Calculated properties

formula	space group	system	theory	remark	result
ordered In0.75Al0.25As	P-43m	Ni on the Al site (Ni_Al), an ordered alloy, in the growth that favours it most, with chemical potentials relative to the elements of -0.38 eV for Ni and -0.96 eV for Al	r2SCAN+rVV10 with HSE06 band edges	not checked against measurements	formation energy at the VBM for charge state 0 1.64 eV; formation energy at the VBM for charge state -1 2.20 eV; formation energy at the VBM for charge state -2 3.50 eV; formation energy for EF in the middle of the band gap 1.64 eV
a-In–Ga–Zn–O with cation ratio In:Ga:Zn = 1:4:1	-	Ga atom (bonded to 4 O at 1.81 to 1.86 Å), defect-free, quenched sample 1	DFT (r2SCAN)	such values missed their lab check; a learned potential made the glass	⁷¹Ga C_Q 18.4 MHz; η (EFG) 0.27
amorphous HfO2 film with TiN(001) top and bottom electrodes	-	Ti atom (bonded to 1 O at 1.89 Å and 6 N at 2.07 to 2.33 Å; bonded to the added O; 2.1 Å into the electrode from the electrode's outer plane) at interstitial O (3.2 Å into the electrode from the electrode's outer plane) in a stack	LAK ΔSCF on r2SCAN geometries	atoms' shifts narrowly missed their lab check; one small model of the interface; the stack has a lower, rebuilt form	Ti 2p3/2 core-level binding energy referenced to EF and calibrated against one experimental peak 455.17 eV; Ti 2p CLS vs. the average BE in the defect-free electrode interior 0.12 eV
HfCp2Cl2 adsorbed on bare Cu2O(111)	-	coverage 0.81 per nm², intact	r2SCAN+rVV10	not checked against measurements; partly dissociated, with a bond stretched by over 18%	ΔE_ads (negative means binding) -2.83 eV
OH-covered m-HfO2(-111) (terminal hydroxyls: 2.3 nm⁻², bridging hydroxyls: 2.3 nm⁻²)	-	reaction MoO2Cl2 → MoO2Cl* + Cl*, 1.31 nm² cell, gas at 10 Pa	transition-state theory on rev-vdW-DF2//r2SCAN+rVV10	this method missed its lab check on sticking probabilities; no saddle was found; other bonds change too; the product can fall back, so it assumes a further step that takes 1 s	log₁₀ of the net reaction rate per surface site (s⁻¹) at 150 °C, side reactions ignored 0.1; log₁₀ of the net reaction rate per surface site (s⁻¹) at 250 °C, side reactions ignored 0.3; log₁₀ of the net reaction rate per surface site (s⁻¹) at 350 °C, side reactions ignored 0.2; log₁₀ of the net reaction rate per surface site (s⁻¹) at 450 °C, side reactions ignored -1.3
Al3Y	P63/mmc	vacancy-mediated Al self-diffusion jump, 2.74 Å jump with fractional vector -0.43, -0.43, 0	RPBE	not checked against measurements	migration energy Em 0.47 eV
aqueous-phase Si–H bond scission by HF in the native silicon oxide model cluster Si(OSiH3)(SiH3)2-H	-	3 further explicit waters, etchant at 1 mol/L, associative path	r2SCAN-D4/SMD//B3LYP-D4	this method missed its lab check	free energy of the pre-reaction complex with respect to the isolated reactants at 25 °C 30.7 kJ/mol; ΔG(separated reactants → TS1) for Si-F formation with 2 H transfers at 25 °C 47.2 kJ/mol; ΔG(INT) vs. separated reactants (adduct, 25 °C) 43.4 kJ/mol; Gibbs free energy of TS2 (Si–H bond cleavage with H transfer) relative to the separated reactants at 25 °C 57.1 kJ/mol; Gibbs free energy of the product complex relative to the separated reactants at 25 °C -49.2 kJ/mol
single Cu atom adsorbed on a pseudomorphic Ag bilayer on W(110)	-	-	RPBE	not checked against measurements; the added element's arrangement is assumed	minimum activation energy for surface diffusion by hopping 0.185 eV; energy barrier for the exchange mechanism with a surface atom 0.455 eV
non-crystalline Al2O3 with 7.2 OH nm⁻², on which O-H* + MoOCl4 → O-MoOCl3* + HCl has taken place	-	reaction MoOCl3* + H2 → MoHCl3(OH)*, 1.11 nm² cell	optB88-vdW//r2SCAN+rVV10	not checked against measurements; one patch of a glass that a learned potential made; the slab has a lower form	activation barrier relative to the adsorbed state 2.04 eV; apparent barrier (transition state vs. separated reactants) 1.90 eV; ΔEr for forming the adsorbed products from the non-interacting reactants, with the surface annealed 0.52 eV
aqueous cleavage of the Si-C bond of Si(OH)3-C2H5 (a cluster model of a low-k film, as made or after a plasma) by water	-	3 further explicit waters, in pure water, dissociative path	ωB97M-V/C-PCM//B3LYP-D4	this method missed its lab check	free energy of the pre-reaction complex with respect to the isolated reactants at 25 °C 11.9 kJ/mol; Gibbs energy of the first transition state relative to the separated reactants (Si-C breaks and 3 H transfers, 25 °C) 210.6 kJ/mol; ΔG of INT relative to isolated reactants at 25 °C (bond broken, vacated site empty) 115.1 kJ/mol; Gibbs free energy of the product complex relative to the separated reactants at 25 °C -73.3 kJ/mol
a single Cu adatom on Mo(110) with Zn in a quarter of its top layer	-	-	transition-state theory on r2SCAN+rVV10	not checked against measurements; the added element's arrangement is assumed	k_hop per path along the easiest direction (T = 25 °C) 340000 s⁻¹; k_hop per path along the easiest direction (T = 100 °C) 7.8e+06 s⁻¹; k_hop per path along the easiest direction (T = 250 °C) 2.8e+08 s⁻¹; k_hop per path along the easiest direction (T = 400 °C) 2e+09 s⁻¹
vacuum-separated HfO2 (001) slab containing 6 cation planes and constructed from the non-centrosymmetric orthorhombic structure (space group Pca2_1)	-	polar axis c, 1×2 cell, with 2 × (OH⁻ added on the positive face and H⁺ added on the negative face), doped with 1 Al for Hf and 1 F for O per 52 Å² cell, dopants in the outermost cation layer at the polarization's positive face	PBEsol on r2SCAN+rVV10 geometries	the same calculation in r2SCAN+rVV10 missed its lab check	Al segregation energy ΔE_seg (mid-film reference, negative when energetically preferred) -1.189 eV per Al